Crystal & Space group & Case & expt. & Theory & Result \\
\hline
monoclinic ZrV₃Si₄ (zirconium vanadium silicide) & Pm, monoclinic & - & - & GGA-PBE & ρ 5.129 g/cm^3; avg. NN distance r_NN 2.471 Å; lattice parameter a 4.946 Å; length of lattice vector b 3.690 Å; lattice parameter c 6.325 Å; angle β between the conventional lattice vectors a and c 91.61 ° \\
monoclinic AuGaCl₄ (gold gallium chloride) & C2/m, monoclinic & - & - & PBE+D3(BJ) & ρ 4.796 g/cm^3; avg. NN distance r_NN 2.435 Å; lattice parameter a 11.68 Å; length of lattice vector b 3.560 Å; lattice parameter c 6.960 Å; angle β between the conventional lattice vectors a and c 102.3 ° \\
Cs3SbAsCl9 & P3m1 & - & - & GGA-PBE & ρ 3.155 g/cm^3; avg. NN distance r_NN 2.805 Å; lattice parameter a 7.714 Å; lattice parameter c 9.340 Å; d_avg (Cl site to first-shell neighbours) 2.621 Å \\
hexagonal TiSSe & P6₃mc, hexagonal & - & - & PBE+D3(BJ) & ρ 4.454 g/cm^3; avg. NN distance r_NN 2.467 Å; lattice parameter a 3.378 Å; lattice parameter c 11.99 Å; mean bond length between the Ti site and its 6 nearest neighbours 2.495 Å \\
GeO2 & P63/mmc & - & GeO2 (tetragonal, P42/mnm): density = 6.239 g/cm³ (298 K) & GGA-PBE & ρ 2.709 g/cm^3; avg. NN distance r_NN 1.733 Å; lattice parameter a 5.661 Å; lattice parameter c 9.243 Å; mean bond length between the Ge site and its 4 nearest neighbours 1.733 Å \\
Sb & P6/mmm & at 1 GPa & Sb (R-3m) at ambient pressure: density = 6691 kg/m³ (293 K) & GGA-PBE & ρ 7.055 g/cm^3; avg. NN distance r_NN 3.076 Å; mean bond length between the Sb site and its 12 nearest neighbours 3.652 Å \\
Al2Ga2N3As & P3m1 & - & - & rev-vdW-DF2 & ρ 4.538 g/cm^3; avg. NN distance r_NN 1.993 Å; lattice parameter a 3.111 Å; lattice parameter c 13.55 Å; mean bond length between the Ga site and its 4 nearest neighbours 1.934 Å \\
TaZr2Si3C6 & P3m1 & - & - & GGA-PBEsol & ρ 5.641 g/cm^3; avg. NN distance r_NN 1.976 Å; lattice parameter a 3.261 Å; lattice parameter c 16.62 Å; mean bond length between the Zr site and its 4 nearest neighbours 2.132 Å \\
monoclinic NiPt₃Ge₂Si₂ & Pm, monoclinic & - & - & GGA-PBE & ρ 11.41 g/cm^3; avg. NN distance r_NN 2.425 Å; lattice parameter a 5.636 Å; length of lattice vector b 3.613 Å; lattice parameter c 6.040 Å; angle β between the conventional lattice vectors a and c 90.16 ° \\
orthorhombic SnCSi₂O₈ & Imm2, orthorhombic & - & - & r2SCAN meta-GGA & ρ 4.388 g/cm^3; avg. NN distance r_NN 1.568 Å; lattice parameter a 5.759 Å; length of lattice vector b 6.133 Å; lattice parameter c 6.747 Å; mean bond length between the C site and its 6 nearest neighbours 2.032 Å \\
cubic Cu₂O (copper oxide) & Pn3̄m, cubic & +0.8% biaxial strain in the (001) plane & unstrained Cu2O (Pn-3m): density = 6.1 g/cm³ & GGA-PBEsol & ρ 6.187 g/cm^3; avg. NN distance r_NN 1.841 Å; smallest first-neighbour distance of copper 1.841 Å; longest Cu bond length in the first coordination shell 1.841 Å; strain perpendicular to the (001) plane -1.435 % \\
trigonal Co₂CCl₂ & P3̄m1, trigonal & - & - & rVV10 & ρ 4.785 g/cm^3; avg. NN distance r_NN 2.194 Å; lattice parameter a 3.150 Å; lattice parameter c 8.109 Å; mean bond length between the Co site and its 3 nearest neighbours 2.022 Å \\
tetragonal Hf₃GeO₈ & P4̄m2, tetragonal & - & - & GGA-PBEsol & ρ 9.577 g/cm^3; avg. NN distance r_NN 1.998 Å; lattice parameter a 3.496 Å; lattice parameter c 10.44 Å; mean bond length between the Ge site and its 4 nearest neighbours 1.961 Å \\
tetragonal PbSi₉ (lead silicide) & I4̄m2, tetragonal & - & - & GGA-PBEsol & ρ 3.541 g/cm^3; avg. NN distance r_NN 2.388 Å; lattice parameter a 3.926 Å; lattice parameter c 28.00 Å; mean bond length between the Pb site and its 4 nearest neighbours 2.592 Å \\
trigonal NiAlCo intermetallic & P3m1, trigonal & - & - & GGA-PBEsol & ρ 7.033 g/cm^3; avg. NN distance r_NN 2.448 Å; lattice parameter a 2.601 Å; lattice parameter c 5.827 Å; mean bond length between the Al site and its 12 nearest neighbours 2.525 Å \\
zincblende InP & - & -2% biaxial strain in the (001) plane & unstrained InP (zincblende, F-43m): density = 4.78 g/cm³ & GGA-PBEsol & ρ 4.879 g/cm^3; avg. NN distance r_NN 2.527 Å; smallest first-neighbour distance of phosphorus 2.527 Å; longest P bond length in the first coordination shell 2.527 Å; strain perpendicular to the (001) plane 2.202 % \\
AuSbPCl & P3m1 & - & - & PBE+D3(BJ) & ρ 6.683 g/cm^3; avg. NN distance r_NN 2.461 Å; lattice parameter a 3.579 Å; lattice parameter c 17.25 Å; mean bond length between the P site and its 4 nearest neighbours 2.456 Å \\
cubic Cu₃HgC (copper mercury carbide) & Pm3̄m, cubic & - & - & GGA-PBE & ρ 10.39 g/cm^3; avg. NN distance r_NN 2.170 Å; lattice parameter a 4.009 Å; mean bond length between the Cu site and its 2 nearest neighbours 2.004 Å \\
cubic ZrCoBi intermetallic & F4̄3m, cubic & -1% uniaxial strain along [001] & - & GGA-PBEsol & ρ 10.37 g/cm^3; avg. NN distance r_NN 2.654 Å; smallest first-neighbour distance of cobalt 2.654 Å; longest Co bond length in the first coordination shell 2.654 Å; ⟨ε_⊥⟩ 0.215 % \\
rhombohedral LuGaAl₂O₆ (lutetium gallium aluminum oxide) & R3, rhombohedral & - & - & GGA-PBE & ρ 6.421 g/cm^3; avg. NN distance r_NN 1.933 Å; lattice parameter a 5.065 Å; lattice parameter c 13.78 Å; mean bond length between the Lu site and its 6 nearest neighbours 2.217 Å \\
cubic ZrMg₂ intermetallic & Fd3̄m, cubic & - & - & GGA-PBEsol & ρ 3.599 g/cm^3; avg. NN distance r_NN 2.999 Å; lattice parameter a 8.022 Å; mean bond length between the Zr site and its 16 nearest neighbours 3.363 Å \\
Hg2TeSe & Fmmm & - & - & GGA-PBE & ρ 8.832 g/cm^3; avg. NN distance r_NN 2.869 Å; lattice parameter a 7.470 Å; length of lattice vector b 9.079 Å; lattice parameter c 13.48 Å; d_avg (Hg site to first-shell neighbours) 3.339 Å \\
monoclinic Fe₂CoPdB₄ (iron cobalt palladium boride) & Pm, monoclinic & - & - & GGA-PBEsol & ρ 8.052 g/cm^3; avg. NN distance r_NN 1.953 Å; lattice parameter a 4.039 Å; length of lattice vector b 3.033 Å; lattice parameter c 5.398 Å; angle β between the conventional lattice vectors a and c 92.47 ° \\
trigonal CoCu₃Al₄ intermetallic & P3m1, trigonal & - & - & GGA-PBEsol & ρ 5.592 g/cm^3; avg. NN distance r_NN 2.538 Å; lattice parameter a 2.699 Å; lattice parameter c 16.82 Å; mean bond length between the Al site and its 12 nearest neighbours 2.707 Å \\
tetragonal Ag₂CoSn intermetallic & P4/nmm, tetragonal & - & - & GGA-PBEsol & ρ 10.22 g/cm^3; avg. NN distance r_NN 2.686 Å; lattice parameter a 4.078 Å; lattice parameter c 7.686 Å; mean bond length between the Co site and its 12 nearest neighbours 2.724 Å \\
γ′-Ni₃Al & Pm3̄m, cubic & - & density = 7.4 g/cm³ (L12), a = 3.566 Å (L1_2) & GGA-PBEsol & ρ 7.733 g/cm^3; avg. NN distance r_NN 2.489 Å; lattice parameter a 3.520 Å; mean bond length between the Al site and its 12 nearest neighbours 2.489 Å \\
monoclinic CdHgV₂O₇ (cadmium mercury vanadium oxide) & C2, monoclinic & - & - & DFT-LDA & ρ 5.858 g/cm^3; mean bond length between the Hg site and its 6 nearest neighbours 2.331 Å \\
cubic Cs₂AgScF₆ (cesium silver scandium fluoride) & Fm3̄m, cubic & - & - & GGA-PBEsol & ρ 4.989 g/cm^3; avg. NN distance r_NN 2.291 Å; lattice parameter a 8.918 Å; mean bond length between the Sc site and its 6 nearest neighbours 2.022 Å \\
orthorhombic ordered CdS₀.₂₅Se₀.₂₅Te₀.₅ & Pmm2, orthorhombic & - & - & rVV10 & ρ 6.271 g/cm^3; avg. NN distance r_NN 2.760 Å; lattice parameter a 4.313 Å; length of lattice vector b 11.37 Å; lattice parameter c 4.405 Å; d_avg (Cd site to first-shell neighbours) 2.803 Å \\
monoclinic ordered Mg₀.₇₅Cd₀.₂₅GeO₂ & Pm, monoclinic & - & - & GGA-PBE & ρ 4.144 g/cm^3; avg. NN distance r_NN 1.933 Å; lattice parameter a 8.193 Å; length of lattice vector b 3.225 Å; lattice parameter c 9.321 Å; angle β between the conventional lattice vectors a and c 100.8 ° \\
tetragonal ordered Ba₀.₅Ca₀.₅TiO₃ & P4/mmm, tetragonal & - & - & r2SCAN meta-GGA & ρ 5.056 g/cm^3; avg. NN distance r_NN 2.107 Å; lattice parameter a 3.931 Å; lattice parameter c 7.847 Å; mean bond length between the Ca site and its 12 nearest neighbours 2.728 Å \\
trigonal AgCuAl₃ intermetallic & P3m1, trigonal & - & - & GGA-PBEsol & ρ 5.237 g/cm^3; avg. NN distance r_NN 2.504 Å; lattice parameter a 4.219 Å; lattice parameter c 5.191 Å; mean bond length between the Ag site and its 11 nearest neighbours 2.730 Å \\